{"formula": "free-standing rutile (P42/mnm) GeO2(101) slab with 6 cation layers", "case": "2×1 slab, coverage of 6 H2O per 46 Å² on each face", "xc": "PBEsol on r2SCAN+rVV10 geometries", "remark": "not checked against measurements; some molecules are loosely bound and turn easily; sensitive to the arrangement of H", "magnitude of the difference between its faces' vacuum levels [eV]": 0.00}
{"formula": "isolated GaN(110) slab of 10 cation planes built from the B1 (Fm-3m) phase", "case": "2×2 slab, coverage of 3 H2O per 50 Å² on each face", "xc": "LDA on r2SCAN+rVV10 geometries", "remark": "not checked against measurements; the film's outer layers changed phase; sensitive to the arrangement of H", "magnitude of the difference between its faces' vacuum levels [eV]": 0.01}
{"formula": "a free-standing (110) film of 8 cation layers cut from monoclinic (P21/c) Hf0.5Zr0.5O2", "case": "Hf and Zr in alternate planes, with 1 NH3 taken up on each face per 38 Å² cell", "xc": "LDA on r2SCAN+rVV10 geometries", "remark": "not checked against measurements; sensitive to the arrangement of H", "magnitude of the difference between its faces' vacuum levels [eV]": 0.15}
{"formula": "unsupported 8-cation-layer HfO2 (112) slab cleaved from the tetragonal P42/nmc phase", "case": "indexed in a 3.6 × 3.6 × 5.2 Å basis, double-sided H2O adsorption, 1 per side per 36 Å² cell", "xc": "PBEsol on r2SCAN+rVV10 geometries", "remark": "not checked against measurements; it may have no barrier to the lower form; sensitive to the arrangement of H; only metastable", "magnitude of the difference between its faces' vacuum levels [eV]": 0.01}
{"formula": "free-standing α-Ga2O3(10-10) slab (corundum, R-3c) with 10 cation layers", "case": "indexed in a 5.0 × 5.0 × 13.4 Å basis, double-sided H2O adsorption, 7 per side per 67 Å² cell", "xc": "PBEsol on r2SCAN+rVV10 geometries", "remark": "not checked against measurements; some molecules are loosely bound and turn easily; sensitive to the arrangement of H", "magnitude of the difference between its faces' vacuum levels [eV]": 0.78}